Relaxed structures from a DFT study of these cases:
- an N dangling bond (backed by two Si and one Ga) with added F near the interface of Si3N4 on the polar faces of Al0.25Ga0.75N
- an N dangling bond (backed by two Si and one Ga) near the interface of Si3N4 on the polar faces of Al0.25Ga0.75N

They can include metastable forms and reference structures, such as a clean host or a free molecule. Learned potentials proposed many of the starting structures, and made any amorphous part.

A periodic cell (Al20FGa55H21N146Si50, charge -1), relaxed in r2SCAN:
293
Lattice="11.4786 0 0 -0.4415 11.4701 0 -0.3003 -0.2072 23.7841" pbc="T T T"
N 10.224 1.225 0.465
N 0.072 6.628 0.549
N 9.198 4.438 0.678
N 7.022 1.99 0.783
N 3.856 2.723 0.832
N 0.776 3.526 0.842
N 6.111 5.037 0.773
N 2.15 8.905 0.84
N 10.584 9.68 0.822
N 4.363 11.096 0.791
N 1.659 0.412 0.935
N 3.122 5.808 0.948
N 8.325 7.377 0.886
N 5.258 8.047 0.896
N 7.504 10.424 0.953
Ga 8.776 2.512 1.23
Al 0.429 1.682 1.344
Ga 10.173 7.855 1.324
Al 9.276 10.981 1.286
Ga 6.582 0.286 1.432
Ga 3.386 0.899 1.421
Ga 5.709 3.193 1.39
Ga 10.978 4.877 1.398
Al 4.781 6.273 1.448
Ga 1.815 7.054 1.371
Al 0.86 10.186 1.413
Ga 2.6 4.099 1.453
Ga 7.851 5.572 1.456
Ga 7.003 8.646 1.507
Ga 3.923 9.345 1.483
N 8.805 2.519 3.245
N 9.237 10.939 3.211
N 0.372 1.752 3.262
N 10.977 4.844 3.311
N 10.109 7.84 3.281
N 0.872 10.075 3.32
N 6.548 0.206 3.37
N 3.503 0.953 3.372
N 5.674 3.32 3.35
N 2.587 4.056 3.401
N 7.834 5.549 3.371
N 4.835 6.331 3.368
N 1.746 7.113 3.368
N 6.961 8.614 3.418
N 3.908 9.322 3.41
Ga 1.697 0.444 3.916
Ga 10.109 1.24 3.931
Ga 7.012 2.016 3.927
Ga 9.215 4.286 3.95
Al 3.049 5.829 3.921
Ga 10.554 9.65 3.918
Ga 3.912 2.751 3.982
Ga 0.816 3.514 3.962
Al 6.093 5.055 3.97
Ga -0.023 6.609 3.988
Ga 8.339 7.346 3.971
Al 5.227 8.081 4.002
Al 2.147 8.855 3.992
Ga 7.472 10.431 3.961
Ga 4.356 11.144 4.026
N 2.995 5.84 5.844
N 1.693 0.454 5.887
N 10.097 1.218 5.883
N 6.987 1.951 5.894
N 3.892 2.743 5.922
N 0.774 3.537 5.914
N 9.251 4.294 5.896
N 6.102 5.037 5.851
N -0.033 6.555 5.936
N 8.331 7.357 5.904
N 5.19 8.128 5.88
N 2.162 8.848 5.891
N 10.533 9.646 5.869
N 7.423 10.448 5.911
N 4.368 11.124 5.976
Al 6.545 0.205 6.528
Ga 8.761 2.488 6.508
Ga 5.665 3.25 6.53
Ga 2.568 4.045 6.523
Al 10.982 4.796 6.518
Ga 7.869 5.551 6.491
Ga 4.769 6.316 6.512
Al 1.718 7.092 6.493
Ga 10.11 7.871 6.53
Ga 6.971 8.64 6.505
Al 3.889 9.362 6.521
Ga 9.21 10.908 6.543
Ga 3.45 0.957 6.565
Ga 0.382 1.73 6.559
Ga 0.827 10.139 6.55
N 6.524 0.202 8.428
N 8.745 2.482 8.444
N 10.983 4.781 8.407
N 7.81 5.54 8.421
N 1.711 7.09 8.38
N 6.925 8.618 8.443
N 3.902 9.321 8.407
N 3.407 0.989 8.524
N 0.404 1.688 8.525
N 5.615 3.269 8.481
N 2.6 3.996 8.479
N 4.81 6.307 8.465
N 10.09 7.903 8.467
N 0.827 10.181 8.519
N 9.199 10.9 8.491
Ga 9.188 4.294 9.011
Al 6.085 5.019 9.041
Ga -0.056 6.594 9.029
Ga 8.296 7.35 9.007
Al 5.198 8.081 9.029
Ga 10.075 1.218 9.119
Ga 6.965 1.984 9.091
Al 3.883 2.744 9.108
Ga 0.83 3.505 9.135
Ga 3.003 5.806 9.096
Ga 2.132 8.852 9.127
Ga 7.414 10.398 9.095
Ga 4.296 11.122 9.074
Al 1.7 0.438 9.178
Ga 10.543 9.682 9.21
N 9.174 4.283 10.922
N 6.089 4.981 10.926
N -0.05 6.63 10.944
N 8.305 7.363 10.906
N 5.164 8.074 10.908
N 3.879 2.747 11.002
N 2.934 5.83 11.038
N 4.239 11.034 11.009
N 1.656 0.433 11.095
N 10.047 1.272 11.057
N 7.013 1.963 11.053
N 0.799 3.48 11.125
N 2.139 8.801 11.09
N 7.407 10.395 11.05
N 10.527 9.737 11.222
Ga 10.94 4.848 11.517
Ga 7.832 5.585 11.539
Ga 6.441 0.151 11.605
Al 8.761 2.556 11.57
Ga 5.645 3.21 11.639
Ga 4.755 6.257 11.563
Ga 10.053 7.883 11.612
Ga 6.94 8.576 11.557
Al 3.887 9.254 11.62
Ga 3.442 0.95 11.723
Al 0.331 1.692 11.663
Al 1.635 7.061 11.687
Ga 2.583 4.043 11.795
Ga 9.102 11.007 11.803
Ga 0.903 10.105 11.925
H 0.227 1.514 13.24
H 3.643 1.085 13.291
N 6.084 0.005 13.434
N 8.898 2.918 13.367
N 10.749 5.172 13.425
N 8.006 5.694 13.432
N 6.898 8.24 13.422
N 4.961 6.099 13.456
N 1.335 7.144 13.544
N 9.896 7.767 13.492
N 3.976 8.69 13.559
N 5.566 3.127 13.729
N 2.945 4.248 13.663
N 9.015 -0.027 13.816
H 6.542 3.381 13.931
H -0.056 4.517 13.861
Si 9.105 4.533 13.913
N 1.479 9.822 13.872
Si 8.285 7.327 13.971
H 4.185 9.616 13.969
Si -0.278 6.818 14.105
Si 5.403 7.62 14.05
Si 4.545 4.641 14.222
H 0.437 2.662 14.316
Si 2.294 8.348 14.351
H 9.343 10.978 14.417
Si 5.616 1.331 14.48
Si 6.951 11.161 14.503
Si 8.832 1.708 14.563
N 0.543 3.414 15.008
Si 2.166 3.899 15.135
N 7.259 1.367 15.165
Si 0.793 10.575 15.199
N 1.526 0.777 15.43
N 10.591 10.723 15.512
N 9.173 4.338 15.588
N 10.084 1.887 15.733
N 3.361 2.733 15.729
N 8.27 7.601 15.666
N 4.66 0.465 15.79
N -0.436 6.759 15.831
N 5.56 7.69 15.755
N 6.564 10.14 15.791
Si 10.598 3.495 16.031
N 4.719 4.825 15.955
N 2.712 8.097 16.042
Si -0.142 0.824 16.135
Si 3.012 1.168 16.169
H 8.994 5.151 16.16
N 1.968 5.271 16.241
Si 6.979 8.525 16.29
Si 9.689 7.594 16.645
Si 4.267 7.988 16.769
Si 5.256 10.845 16.803
H 6.427 2.052 16.921
Si 4.541 3.335 16.85
N 1.092 9.974 16.857
Si 0.508 5.808 16.971
Si 3.453 5.399 17.064
Si -0.6 10.178 17.278
N 9.801 8.996 17.448
N 4.152 9.618 17.433
N 11.087 4.261 17.457
N 5.71 2.357 17.589
Si 2.38 9.211 17.557
N 11.201 0.412 17.82
N 2.601 1.344 17.829
H 6.8 6.115 17.822
N 9.42 6.45 17.941
N 6.893 0.099 18.033
N 4.03 6.726 17.963
N 7.007 8.752 18.002
N 3.505 4.005 18.068
H 2.001 0.62 18.202
N 0.681 6.882 18.366
H 8.72 2.295 18.641
Si 7.979 6.06 18.702
Si 7.466 10.336 18.709
Si 2.659 2.743 18.807
Si 10.096 4.008 18.912
Si 5.975 1.267 19.007
N 9.655 2.336 19.036
Si 10.636 6.708 19.126
F -0.196 9.954 19.201
Si 10.334 0.782 19.263
N 8.373 4.499 19.252
N 2.099 8.904 19.386
N 8.952 10.805 19.548
Si 6.515 8.152 19.574
Si 4.273 6.303 19.677
N 5.015 -0.032 19.838
N 1.273 3.042 19.826
Si 1.626 7.291 19.845
N 10.989 5.138 19.891
N 3.77 2.342 20.036
N 5.442 4.942 20.037
N 2.576 5.852 20.114
N 6.4 2.51 20.22
N 7.593 6.973 20.166
N 4.922 7.931 20.161
N 10.105 7.925 20.171
N 6.661 9.781 20.157
Si 7.12 4.075 20.301
N 2.154 0.298 20.409
Si 1.132 4.687 20.453
Si 10.099 9.616 20.46
Si 4.896 3.4 20.605
Si 3.787 0.764 20.655
Si 4.839 9.766 20.676
Si 1.731 10.066 20.719
Si 1.136 1.595 20.914
N 10.992 0.981 20.997
Si 8.875 7.459 21.241
N 0.829 7.319 21.494
N 0.118 9.853 21.51
H 0.42 8.263 21.634
N 3.254 9.897 21.645
Si 7.369 10.314 21.652
N 8.699 9.147 21.826
N 8.35 0.479 22.006
N 7.369 4.349 22.047
N 0.798 4.819 22.179
N 9.583 6.103 22.223
N 4.124 0.967 22.339
Si 9.838 1.346 22.335
N 4.533 3.675 22.276
N 5.672 10.206 22.271
H 0.062 10.514 22.277
N 1.691 2.295 22.406
N 10.136 3.1 22.387
H 5.503 6.171 22.418
H 7.57 0.975 22.451
Si -0.101 6.245 22.501
Si 8.98 4.458 22.683
Si 5.786 4.771 22.798
Si 4.164 10.874 22.831
Si 3.449 2.43 22.888
Si 0.404 3.359 22.898
H 1.919 8.677 23.602
H 10.259 9.441 23.58
H 7.995 7.163 23.653
H 4.96 7.882 23.658
H 6.946 10.149 23.756

A periodic cell (Al20FGa55H21N146Si50, charge -1), relaxed in r2SCAN:
293
Lattice="11.4786 0 0 -0.4415 11.4701 0 -0.3003 -0.2072 23.7841" pbc="T T T"
H 7.292 10.29 0.016
N 10.194 1.195 0.482
N 0.027 6.601 0.617
N 9.152 4.401 0.671
N 6.093 5.035 0.745
N 6.983 1.981 0.783
N 3.816 2.729 0.813
N 0.747 3.546 0.811
N 2.116 8.895 0.845
N 10.558 9.671 0.825
N 4.3 11.087 0.76
N 1.631 0.419 0.941
N 8.296 7.373 0.942
N 5.238 8.048 0.899
N 3.09 5.81 0.952
N 7.466 10.421 1.003
Ga 8.737 2.497 1.229
Al 0.403 1.69 1.331
Al 9.249 10.967 1.311
Ga 6.529 0.275 1.404
Ga 3.359 0.906 1.409
Ga 5.677 3.199 1.366
Ga 2.57 4.1 1.447
Ga 10.926 4.854 1.41
Ga 7.828 5.567 1.443
Al 4.761 6.269 1.428
Ga 1.786 7.051 1.392
Ga 10.131 7.852 1.356
Al 0.836 10.189 1.405
Ga 6.977 8.634 1.542
Ga 3.894 9.338 1.475
N 8.787 2.512 3.249
N 9.228 10.935 3.232
N 0.358 1.76 3.258
N 5.659 3.322 3.34
N 10.957 4.836 3.323
N 10.1 7.842 3.31
N 0.86 10.076 3.321
N 6.527 0.203 3.36
N 3.491 0.956 3.367
N 2.572 4.055 3.4
N 7.824 5.544 3.37
N 4.825 6.328 3.361
N 1.734 7.111 3.387
N 3.895 9.32 3.409
N 6.945 8.613 3.452
Ga 1.686 0.449 3.904
Ga 10.098 1.243 3.933
Ga 6.993 2.013 3.914
Al 3.044 5.826 3.918
Ga 10.548 9.65 3.932
Ga 3.903 2.753 3.975
Ga 0.804 3.515 3.965
Ga 9.196 4.28 3.955
Al 6.085 5.054 3.965
Ga -0.034 6.601 3.995
Ga 8.327 7.339 3.978
Al 5.213 8.077 4.006
Al 2.138 8.857 3.993
Ga 7.454 10.435 3.963
Ga 4.343 11.144 4.021
N 3.004 5.838 5.847
N 1.698 0.458 5.884
N 10.102 1.224 5.89
N 6.99 1.955 5.894
N 3.9 2.747 5.923
N 0.78 3.539 5.922
N 9.254 4.295 5.906
N 6.11 5.038 5.854
N -0.027 6.552 5.947
N 8.339 7.355 5.915
N 5.194 8.125 5.889
N 2.169 8.85 5.897
N 10.541 9.648 5.883
N 7.427 10.453 5.917
N 4.373 11.126 5.977
Al 6.551 0.211 6.525
Ga 8.763 2.492 6.512
Ga 5.673 3.254 6.531
Ga 2.575 4.046 6.523
Al 10.987 4.795 6.525
Ga 7.875 5.552 6.499
Ga 4.778 6.314 6.515
Al 1.728 7.09 6.49
Ga 10.118 7.869 6.533
Ga 6.982 8.64 6.501
Al 3.898 9.363 6.521
Ga 0.837 10.143 6.548
Ga 9.216 10.912 6.543
Ga 3.458 0.961 6.558
Ga 0.39 1.733 6.557
N 6.546 0.211 8.43
N 11.001 4.781 8.42
N 7.835 5.547 8.435
N 1.737 7.087 8.381
N 6.959 8.62 8.445
N 3.933 9.323 8.411
N 3.431 0.997 8.523
N 0.427 1.693 8.527
N 8.765 2.494 8.456
N 5.638 3.278 8.491
N 2.621 4 8.486
N 4.837 6.306 8.473
N 10.118 7.904 8.474
N 0.855 10.184 8.521
N 9.222 10.906 8.495
Ga 9.209 4.304 9.033
Ga -0.029 6.594 9.029
Ga 8.329 7.353 9.02
Al 5.237 8.081 9.023
Ga 10.098 1.226 9.113
Ga 6.987 1.992 9.096
Al 3.907 2.751 9.112
Ga 0.853 3.508 9.139
Al 6.117 5.025 9.058
Ga 3.032 5.807 9.098
Ga 2.163 8.85 9.115
Ga 7.436 10.404 9.088
Ga 4.32 11.131 9.065
Al 1.727 0.445 9.17
Ga 10.57 9.684 9.2
N -0.003 6.628 10.949
N 8.368 7.372 10.927
N 5.238 8.073 10.901
N 3.914 2.76 11.012
N 9.208 4.304 10.955
N 6.143 4.993 10.951
N 2.981 5.832 11.045
N 7.44 10.408 11.049
N 4.278 11.045 11.002
N 1.696 0.441 11.087
N 10.082 1.283 11.055
N 7.049 1.977 11.066
N 0.834 3.484 11.138
N 2.196 8.795 11.078
N 10.572 9.742 11.22
Ga 10.983 4.855 11.536
Ga 6.473 0.166 11.603
Al 8.8 2.567 11.578
Ga 7.876 5.614 11.595
Ga 4.8 6.268 11.569
Ga 10.123 7.885 11.626
Ga 7.006 8.586 11.566
Al 3.955 9.257 11.588
Ga 3.48 0.957 11.719
Al 0.367 1.693 11.66
Ga 5.68 3.224 11.651
Al 1.678 7.059 11.681
Ga 2.617 4.052 11.809
Ga 9.142 11.014 11.768
Ga 0.964 10.109 11.89
H 0.255 1.49 13.237
H 3.672 1.106 13.289
N 6.101 0.035 13.434
N 8.969 2.923 13.377
N 7.024 8.274 13.447
N 10.819 5.172 13.462
N 8.102 5.758 13.508
N 5.031 6.113 13.465
N 1.406 7.14 13.548
N 10.03 7.788 13.518
N 4.114 8.702 13.493
N 5.579 3.149 13.749
N 2.954 4.291 13.686
N 9.032 -0.019 13.812
N 1.605 9.822 13.808
H 0.003 4.497 13.879
Si 9.17 4.541 13.933
H 4.293 9.631 13.91
H 6.55 3.404 13.965
Si 8.43 7.405 14.028
Si 5.527 7.626 14.048
Si 4.558 4.673 14.24
Si -0.185 6.804 14.16
H 0.474 2.617 14.335
Si 2.445 8.334 14.267
H 9.325 10.948 14.364
Si 5.625 1.356 14.488
Si 6.96 11.193 14.5
Si 8.864 1.712 14.572
N 0.569 3.37 15.029
N 7.286 1.396 15.157
Si 2.182 3.896 15.158
Si 0.947 10.547 15.151
N 1.55 0.759 15.408
N 9.198 4.269 15.595
N 10.706 10.594 15.564
N 3.37 2.738 15.73
N 8.505 7.872 15.732
N 4.662 0.465 15.786
N 10.128 1.803 15.764
N 5.759 7.662 15.751
N 6.584 10.19 15.794
N -0.439 6.681 15.912
N 2.959 8.052 15.867
Si 10.631 3.434 16.039
N 4.701 4.849 15.971
Si -0.078 0.759 16.149
Si 3.031 1.175 16.179
H 9.053 5.077 16.184
N 1.942 5.212 16.312
Si 7.079 8.618 16.3
Si 4.425 7.978 16.72
Si 9.819 7.554 16.791
N 1.33 9.939 16.775
Si 5.23 10.832 16.804
H 6.389 2.083 16.914
Si 4.507 3.365 16.875
Si 3.459 5.447 17.091
Si 0.534 5.736 17.128
Si -0.314 10.152 17.188
F 1.293 7.382 17.439
N 4.247 9.544 17.436
N 10.982 4.173 17.514
Si 2.382 8.859 17.512
N 5.668 2.372 17.578
H 6.751 6.284 17.63
N 2.59 1.403 17.819
N -0.123 0.288 17.872
N 4.069 6.777 17.948
N 10.406 8.833 17.86
N 6.87 0.151 18.022
N 9.381 6.421 17.992
N 7.175 8.826 18.004
N 3.478 4.047 18.095
H 8.673 1.843 18.226
H 2.104 0.636 18.259
Si 7.828 6.018 18.586
Si 7.423 10.416 18.719
Si 2.578 2.807 18.811
Si 9.701 3.775 18.754
N 9.441 2.073 18.86
N 8.025 4.348 18.881
Si 5.924 1.297 18.995
N 0.642 6.054 19.191
Si 10.346 0.666 19.261
N 1.996 8.763 19.304
Si 10.379 6.326 19.4
N 9.032 10.63 19.354
Si 10.162 9.245 19.55
Si 6.592 8.224 19.563
N 1.098 3.028 19.737
Si 4.363 6.46 19.735
N 4.947 0.015 19.784
N 10.272 4.706 20.046
N 5.437 4.973 20.018
N 3.609 2.409 20.1
N 7.518 6.888 20.087
N 5 8.071 20.08
N 6.256 2.507 20.223
Si 6.992 4.06 20.207
Si 1.725 7.192 20.202
N 6.683 9.864 20.159
Si 0.509 4.56 20.29
N 9.94 7.723 20.26
N 2.104 0.325 20.362
N 2.948 6.143 20.505
Si 1.697 10.059 20.457
Si 3.729 0.799 20.643
Si 4.775 3.475 20.591
Si 4.804 9.81 20.618
N -0.051 9.887 20.558
Si 1.087 1.619 20.879
N 10.94 0.976 20.971
H -0.423 10.719 21.023
Si 8.669 7.399 21.371
N 3.152 9.917 21.517
H 0.221 8.329 21.621
N 0.733 7.452 21.724
Si 7.255 10.157 21.766
N 8.353 0.333 22.017
N 7.353 4.324 21.963
N 0.586 4.849 22.039
N 8.178 8.792 22.182
N 5.537 10.216 22.24
H 7.546 0.88 22.339
N 4.041 0.972 22.327
N 4.495 3.7 22.279
N 9.495 6.09 22.32
Si 9.792 1.276 22.368
N 1.633 2.338 22.362
N 10.082 3.028 22.412
H 5.526 6.186 22.396
Si -0.209 6.282 22.599
Si 8.936 4.413 22.66
Si 5.777 4.776 22.758
Si 4.042 10.86 22.785
Si 3.401 2.458 22.862
Si 0.338 3.38 22.863
H 1.867 8.628 23.605
H 10.202 9.436 23.584
H 7.951 7.305 23.714
H 4.969 7.895 23.662

A periodic cell (Al20FGa55H21N146Si50, charge -1), relaxed in r2SCAN:
293
Lattice="11.4786 0 0 -0.4415 11.4701 0 -0.3003 -0.2072 23.7841" pbc="T T T"
H 7.243 10.334 0.024
N 10.216 1.2 0.475
N 0.06 6.619 0.538
N 9.188 4.411 0.676
N 7.009 1.982 0.792
N 3.847 2.717 0.836
N 0.762 3.512 0.842
N 6.1 5.028 0.764
N 2.142 8.899 0.839
N 10.582 9.677 0.815
N 4.338 11.089 0.803
N 8.316 7.37 0.909
N 5.256 8.043 0.906
N 1.654 0.415 0.959
N 3.113 5.803 0.951
N 7.481 10.426 1.003
Ga 8.767 2.495 1.227
Ga 10.157 7.854 1.31
Al 9.267 10.965 1.292
Ga 6.56 0.284 1.44
Ga 3.378 0.896 1.436
Al 0.415 1.673 1.354
Ga 5.702 3.191 1.391
Ga 2.587 4.093 1.449
Ga 10.967 4.871 1.391
Ga 7.848 5.571 1.435
Al 4.776 6.269 1.443
Ga 1.801 7.049 1.363
Al 0.853 10.184 1.407
Ga 7.002 8.635 1.53
Ga 3.916 9.334 1.49
N 8.799 2.516 3.249
N 9.236 10.935 3.221
N 0.365 1.753 3.273
N 10.973 4.844 3.307
N 10.11 7.841 3.28
N 0.869 10.074 3.322
N 6.538 0.209 3.383
N 3.5 0.956 3.386
N 5.669 3.323 3.354
N 2.582 4.056 3.401
N 7.832 5.548 3.362
N 4.832 6.331 3.368
N 1.743 7.113 3.367
N 6.955 8.613 3.443
N 3.904 9.321 3.418
Ga 1.691 0.444 3.912
Ga 10.103 1.239 3.934
Ga 7.007 2.019 3.927
Ga 9.209 4.286 3.942
Al 3.047 5.829 3.915
Ga 10.553 9.647 3.918
Ga 3.909 2.756 3.984
Ga 0.81 3.517 3.96
Al 6.093 5.058 3.967
Ga -0.027 6.61 3.981
Ga 8.34 7.343 3.965
Al 5.223 8.079 4.007
Al 2.143 8.855 3.991
Ga 7.467 10.433 3.963
Ga 4.351 11.144 4.031
N 2.998 5.845 5.844
N 1.693 0.46 5.889
N 10.097 1.226 5.89
N 6.987 1.96 5.9
N 3.894 2.752 5.927
N 0.775 3.544 5.917
N 9.253 4.301 5.895
N 6.105 5.045 5.853
N -0.03 6.56 5.935
N 8.336 7.361 5.904
N 5.191 8.131 5.888
N 2.164 8.852 5.894
N 10.536 9.652 5.874
N 7.424 10.455 5.917
N 4.368 11.129 5.983
Al 6.547 0.213 6.525
Ga 8.762 2.499 6.507
Ga 5.668 3.261 6.529
Ga 2.569 4.053 6.52
Al 10.983 4.804 6.515
Ga 7.872 5.559 6.489
Ga 4.772 6.321 6.513
Al 1.72 7.096 6.488
Ga 10.113 7.875 6.526
Ga 6.976 8.644 6.499
Al 3.892 9.366 6.521
Ga 0.83 10.145 6.547
Ga 9.212 10.915 6.539
Ga 3.451 0.964 6.561
Ga 0.384 1.738 6.555
N 6.528 0.215 8.428
N 8.75 2.503 8.448
N 10.988 4.793 8.409
N 7.817 5.556 8.424
N 1.72 7.098 8.378
N 6.935 8.627 8.442
N 3.913 9.329 8.41
N 3.414 1.002 8.524
N 0.411 1.701 8.527
N 5.622 3.286 8.486
N 2.605 4.009 8.481
N 4.819 6.317 8.472
N 10.099 7.913 8.468
N 0.839 10.192 8.52
N 9.205 10.915 8.49
Ga 9.193 4.316 9.016
Al 6.097 5.034 9.047
Ga -0.046 6.606 9.026
Ga 8.307 7.363 9.01
Al 5.212 8.092 9.03
Ga 10.079 1.236 9.108
Ga 6.969 1.997 9.085
Al 3.89 2.758 9.103
Ga 0.835 3.52 9.132
Ga 3.013 5.816 9.094
Ga 2.145 8.859 9.117
Ga 7.419 10.409 9.082
Ga 4.301 11.134 9.065
Al 1.709 0.453 9.172
Ga 10.552 9.695 9.195
N 9.182 4.32 10.932
N 6.111 5.002 10.938
N -0.031 6.647 10.946
N 8.326 7.387 10.915
N 5.191 8.089 10.915
N 10.05 1.3 11.05
N 7.018 1.979 11.05
N 3.888 2.765 11
N 2.951 5.844 11.04
N 7.414 10.412 11.039
N 4.246 11.048 11.003
N 1.67 0.455 11.096
N 0.806 3.5 11.127
N 2.163 8.808 11.082
N 10.543 9.759 11.21
Ga 10.951 4.871 11.524
Ga 6.448 0.166 11.591
Al 8.762 2.588 11.558
Ga 5.655 3.229 11.634
Ga 7.845 5.624 11.571
Ga 4.77 6.274 11.565
Ga 10.08 7.904 11.605
Ga 6.963 8.598 11.565
Al 3.909 9.268 11.618
Ga 3.46 0.969 11.712
Al 0.335 1.712 11.652
Al 1.654 7.073 11.685
Ga 2.592 4.059 11.791
Ga 9.11 11.028 11.766
Ga 0.928 10.116 11.891
H 0.201 1.532 13.226
H 3.706 1.123 13.288
N 6.069 -0.002 13.418
N 8.866 2.97 13.354
N 10.763 5.204 13.441
N 6.947 8.289 13.447
N 8.043 5.778 13.477
N 4.992 6.114 13.46
N 9.961 7.819 13.492
N 1.37 7.149 13.551
N 4.027 8.693 13.563
N 5.559 3.14 13.718
N 2.948 4.273 13.661
N 8.992 -0.002 13.783
N 1.547 9.827 13.821
H 6.536 3.378 13.931
H -0.045 4.542 13.869
Si 9.112 4.576 13.923
Si 8.361 7.416 14.004
H 4.228 9.626 13.961
Si -0.242 6.847 14.121
Si 5.459 7.628 14.056
Si 4.55 4.655 14.218
H 0.437 2.683 14.284
Si 2.35 8.346 14.338
H 9.304 10.993 14.351
Si 5.576 1.331 14.45
Si 8.794 1.738 14.523
Si 6.934 11.177 14.486
N 0.544 3.416 14.996
N 7.232 1.383 15.134
Si 2.168 3.905 15.129
Si 0.86 10.595 15.124
N 1.512 0.806 15.343
N 10.64 10.66 15.501
N 9.178 4.349 15.592
N 10.071 1.884 15.656
N 3.356 2.729 15.715
N 8.413 7.817 15.704
N 4.641 0.455 15.774
N 5.642 7.675 15.765
N 6.567 10.176 15.794
N 4.709 4.823 15.95
N -0.405 6.802 15.863
Si -0.151 0.833 16.049
Si 10.594 3.482 16.009
N 2.768 8.066 16.03
Si 2.992 1.165 16.14
H 9.034 5.157 16.184
N 1.955 5.26 16.252
Si 7.011 8.583 16.306
Si 9.772 7.623 16.747
Si 4.534 3.327 16.842
Si 4.325 7.952 16.766
N 1.237 10.036 16.765
Si 5.256 10.861 16.801
H 6.422 2.05 16.932
Si 0.498 5.776 16.997
Si 3.446 5.389 17.068
Si -0.431 10.257 17.2
N 4.208 9.59 17.42
N 11.064 4.221 17.454
Si 2.454 9.192 17.526
N 5.694 2.348 17.587
N 11.192 0.472 17.726
H 6.816 6.087 17.729
N 10.145 8.959 17.738
N 2.588 1.332 17.797
N 9.417 6.441 17.942
N 6.872 0.113 18.049
N 4.051 6.704 17.961
N 7.07 8.775 18.015
N 3.497 3.99 18.058
H 2.066 0.58 18.222
N 0.638 6.783 18.424
H 8.69 2.211 18.575
Si 7.953 6.025 18.663
Si 7.423 10.359 18.749
Si 2.672 2.716 18.798
Si 10.059 3.927 18.901
Si 5.933 1.266 19.026
N 9.6 2.265 19.024
F 0.12 10.232 18.976
Si 10.352 0.751 19.233
N 8.353 4.459 19.203
Si 10.601 6.557 19.205
N 2.117 8.846 19.328
N 9.024 10.709 19.404
Si 6.529 8.135 19.586
Si 10.246 9.387 19.588
Si 4.282 6.281 19.682
N 5.006 -0.074 19.844
N 1.307 3.01 19.83
Si 1.623 7.248 19.839
N 10.956 5.007 19.915
N 3.817 2.286 19.987
N 5.437 4.908 20.025
N 2.587 5.825 20.121
N 7.556 6.897 20.12
N 4.925 7.922 20.148
N 6.409 2.486 20.231
N 9.984 7.823 20.17
N 6.682 9.757 20.191
Si 7.114 4.06 20.293
N 2.16 0.274 20.414
Si 1.138 4.642 20.469
Si 4.899 3.368 20.607
Si 3.786 0.725 20.666
Si 4.822 9.737 20.697
Si 1.714 10.021 20.684
Si 1.141 1.566 20.913
N 10.998 0.957 20.965
N 0.049 9.717 21.204
Si 8.768 7.412 21.32
N 0.753 7.281 21.429
H 0.295 8.243 21.514
N 3.215 9.862 21.634
H -0.255 10.548 21.698
Si 7.318 10.102 21.78
N 8.393 0.297 22.017
N 7.357 4.328 22.037
N 0.789 4.787 22.186
N 9.576 6.03 22.211
N 8.26 8.76 22.198
N 4.109 0.945 22.345
Si 9.832 1.263 22.333
N 4.514 3.65 22.267
N 5.601 10.164 22.294
H 7.593 0.826 22.383
N 1.68 2.268 22.407
N 10.115 3.035 22.384
H 5.476 6.146 22.399
Si -0.129 6.213 22.487
Si 8.972 4.413 22.679
Si 5.773 4.754 22.79
Si 4.116 10.841 22.84
Si 3.435 2.407 22.896
Si 0.382 3.322 22.898
H 1.911 8.682 23.601
H 10.271 9.442 23.572
H 7.96 7.326 23.681
H 4.981 7.896 23.668
